DFT results

BaSe₃ [P4̄2₁m, tetragonal], +3.6% uniaxial deformation along [100]; DFT (r2SCAN); strain energy: 3.807 meV/atom; σ (uniaxial, tension positive): 1.142 GPa
MgZn4S3Se2 [R3m], +2.4% uniaxial strain along [1-100]; PBEsol+D3(BJ); strain energy: 3.222 meV/atom; σ (uniaxial, tension positive): 1.788 GPa
GaAl2N2P [Cm], +1.2% biaxial strain in the (100) plane; MS0; strain energy: 3.450 meV/atom; average of the two in-plane principal stresses (tension taken as positive): 3.454 GPa
Ta₂NiIrPt₂Zn₂ [C222, orthorhombic], +0.8% biaxial strain parallel to (001); CHGNet 0.3.0 (machine-learned potential); strain energy: 1.026 meV/atom; average of the two in-plane principal stresses (tension taken as positive): 1.343 GPa
ordered K₀.₂₅Rb₀.₇₅AgSe [I4mm, tetragonal], +5.4% [001]/[110] shear strain; DFT (PBEsol); strain energy: 2.555 meV/atom; tangential stress: 0.567 GPa
GeSiC [P3m1, trigonal], -3% uniaxial deformation along [0001]; hybrid DFT (HSE06) (remark: doubtful); strain energy: 13.10 meV/atom
GaAl₂PAs₂ [I4̄m2, tetragonal], +1% uniaxial deformation along [001]; PET-MAD-S 1.6 (machine-learned potential); strain energy: 0.515 meV/atom; σ (uniaxial, tension positive): 0.755 GPa
Ag₂ZrCl₆ [R3̄, rhombohedral], -2% biaxial strain parallel to (0001); r2SCAN+rVV10; strain energy: 2.498 meV/atom; average of the two in-plane principal stresses (tension taken as positive): -0.820 GPa
InGa₂P₃ [P3m1, trigonal], +0.8% biaxial strain parallel to (0001); DFT (r2SCAN); strain energy: 1.513 meV/atom; average of the two in-plane principal stresses (tension taken as positive): 1.400 GPa
Ga3AlP2Sb2 [Cmm2], +1.5% uniaxial strain along [001]; DFT (PBEsol); strain energy: 1.206 meV/atom; σ (uniaxial, tension positive): 1.124 GPa
GeSi3 [I-42d], +3% uniaxial strain along [100]; GFN1-xTB (tight binding); strain energy: 5.434 meV/atom; σ (uniaxial, tension positive): 2.629 GPa
MgZn2O3 [I4/mmm], +2.25% biaxial strain in the (001) plane, other dimensions held; DFT (PBEsol); strain energy: 9.416 meV/atom; average of the two in-plane principal stresses (tension taken as positive): 7.653 GPa
wurtz-stannite Ag₂CdSiS₄, +0.8% biaxial strain parallel to (010); DFT (PBEsol); strain energy: 0.686 meV/atom; average of the two in-plane principal stresses (tension taken as positive): 0.637 GPa
alpha-Ti [P63/mmc], +2.4% biaxial strain in the (10-10) plane; GFN1-xTB (tight binding); strain energy: 16.50 meV/atom; average of the two in-plane principal stresses (tension taken as positive): 5.341 GPa
ScInAl2N4 [C2/m], +1.6% biaxial strain in the (100) plane; DFT (r2SCAN); strain energy: 8.409 meV/atom; average of the two in-plane principal stresses (tension taken as positive): 8.379 GPa
MgSe [P42/mnm], +0.8% biaxial strain in the (100) plane; DFT (PBEsol); strain energy: 0.192 meV/atom; average of the two in-plane principal stresses (tension taken as positive): 0.176 GPa
ScAgSe₂ [R3m, rhombohedral], +3% axial strain along [0001] at fixed cross-section; MS-B86bl; strain energy: 7.134 meV/atom; σ (uniaxial, tension positive): 3.223 GPa
scheelite-type BaWO4 [I41/a], +3% biaxial strain in the (001) plane; DFT (r2SCAN); strain energy: 9.468 meV/atom; average of the two in-plane principal stresses (tension taken as positive): 2.846 GPa
InTaO₄ [Cmmm, orthorhombic], +4.5% biaxial strain parallel to (001); SCAN+rVV10; strain energy: 48.27 meV/atom; average of the two in-plane principal stresses (tension taken as positive): 13.89 GPa
Pb3Sn2SeTe4 [I4mm], -1.2% uniaxial strain along [100]; r2SCAN+rVV10; strain energy: 0.779 meV/atom; σ (uniaxial, tension positive): -0.640 GPa
ordered PtSe₀.₅S₀.₅ [Fmmm, orthorhombic], -2.25% uniaxial deformation along [100]; DFT (LDA); strain energy: 4.274 meV/atom; σ (uniaxial, tension positive): -2.959 GPa
emplectite (CuBiS₂), -2.4% uniaxial deformation along [001]; DFT (PBEsol); strain energy: 2.215 meV/atom; σ (uniaxial, tension positive): -1.375 GPa
CdZnSi2As4 [I-4], +2% biaxial strain in the (100) plane, other dimensions held; DFT (PBEsol); strain energy: 8.455 meV/atom; average of the two in-plane principal stresses (tension taken as positive): 2.886 GPa
alpha-PbO2-type TiO₂, +2.4% axial strain along [010] at fixed cross-section; SevenNet-0 (machine-learned potential); strain energy: 4.276 meV/atom; σ (uniaxial, tension positive): 5.268 GPa
BeTe [F-43m], -2.25% uniaxial strain along [110], other dimensions held; PET-OMat-S (machine-learned potential); strain energy: 4.459 meV/atom; σ (uniaxial, tension positive): -2.796 GPa
K₂InBiCl₆ [R3, rhombohedral], +2.25% [112̄0]/[0001] shear strain; BEEF-vdW; strain energy: 0.314 meV/atom; tangential stress: 0.118 GPa
In2BiSbSe4 [P2/m], -0.8% biaxial strain in the (001) plane; DFT (r2SCAN); strain energy: 0.731 meV/atom; average of the two in-plane principal stresses (tension taken as positive): -0.529 GPa
wurtzite CdS, +2% axial strain along [0001] at fixed cross-section; DFT (r2SCAN); strain energy: 2.946 meV/atom; σ (uniaxial, tension positive): 1.842 GPa
Hg2Zn2Se3Te [Cm], +2.4% biaxial strain in the (001) plane; DFT (r2SCAN); strain energy: 6.592 meV/atom; average of the two in-plane principal stresses (tension taken as positive): 1.590 GPa
wurtzite BeO, +4.5% [11̄00]/[112̄0] shear strain; Tersoff (force field); strain energy: 8.516 meV/atom; tangential stress: 8.142 GPa
MgZrIrIn [F4̄3m, cubic], +1.5% uniaxial deformation along [110]; PET-OMat-S (machine-learned potential); strain energy: 1.770 meV/atom; σ (uniaxial, tension positive): 2.063 GPa
LiBiS₂ [R3̄m, rhombohedral], (0001) plane strained biaxially by +1.5%, remaining dimensions unchanged; r2SCAN+D4; strain energy: 3.728 meV/atom; average of the two in-plane principal stresses (tension taken as positive): 1.898 GPa